rVV10 gives a free-standing 2D crystal of F2NpO2 (space group R-3m) (2-layer) an avg. NN distance rNN of 2.043 angstrom, a vertical distance between the top and bottom atoms of 8.565 angstrom and an average layer-to-layer distance of 5.015 angstrom.
r²SCAN predicts that the (1 0 0) CoO6Sr2Tc surface (space group I4/m) (10.9 Å thick layer) (remark: not the ground state) has an avg. NN distance rNN of 1.982 angstrom, an extent of the slab's atomic coordinates along the surface normal of 11.10 angstrom and a smallest interatomic separation of 1.711 angstrom.
r²SCAN predicts that the (1 0 0) Hf2Si surface (space group I4/mcm) (9.8 Å thick layer) has an avg. NN distance rNN of 2.690 angstrom, an extent of the slab's atomic coordinates along the surface normal of 8.317 angstrom and a smallest interatomic separation of 2.584 angstrom.
HSE06 gives the (0 1 0) O6ThTiZr surface (space group Cm) (7.8 Å thick layer) an avg. NN distance rNN of 1.945 angstrom, an extent of the slab's atomic coordinates along the surface normal of 6.317 angstrom and a smallest interatomic separation of 1.729 angstrom.
HSE06 gives the (0 1 0) Cs2PdSb2 surface (space group Cmcm) (15.1 Å thick layer) an avg. NN distance rNN of 3.073 angstrom, an extent of the slab's atomic coordinates along the surface normal of 13.58 angstrom and a smallest interatomic separation of 2.678 angstrom.
r²SCAN gives the (10-10) Ca2Pd3Sb surface (space group P6_3/mmc) (9.7 Å thick layer) an avg. NN distance rNN of 2.805 angstrom, an extent of the slab's atomic coordinates along the surface normal of 8.240 angstrom and a smallest interatomic separation of 2.632 angstrom.
r²SCAN gives the (11-20) Cd4Se2Te3Zn surface (space group R3m) (4.4 Å thick layer) an avg. NN distance rNN of 2.601 angstrom, an extent of the slab's atomic coordinates along the surface normal of 3.045 angstrom and a smallest interatomic separation of 2.393 angstrom.
r2SCAN+rVV10 gives a free-standing 2D crystal of Nb2PdS2Se4 (space group C2/m) (2-layer) an avg. NN distance rNN of 2.459 angstrom, a vertical distance between the top and bottom atoms of 9.594 angstrom and an average layer-to-layer distance of 6.078 angstrom.
PBEsol gives the (1 0 0) IrNdSi3 surface (space group I4mm) (4.2 Å thick layer) an avg. NN distance rNN of 2.508 angstrom, an extent of the slab's atomic coordinates along the surface normal of 2.395 angstrom and a smallest interatomic separation of 2.371 angstrom.
PBEsol gives the (11-20) AsAuCa surface (space group P6_3mc) (8.8 Å thick layer) an avg. NN distance rNN of 2.652 angstrom, an extent of the slab's atomic coordinates along the surface normal of 7.077 angstrom and a smallest interatomic separation of 2.468 angstrom.
PBEsol gives the (10-10) AsCrPd surface (space group P-62m) (11.2 Å thick layer) an avg. NN distance rNN of 2.455 angstrom, an extent of the slab's atomic coordinates along the surface normal of 9.418 angstrom and a smallest interatomic separation of 2.377 angstrom.
r²SCAN gives the (0 0 1) CuNi2Ti surface (space group Pmmn) (4.4 Å thick layer) an avg. NN distance rNN of 2.404 angstrom, an extent of the slab's atomic coordinates along the surface normal of 2.349 angstrom and a smallest interatomic separation of 2.392 angstrom.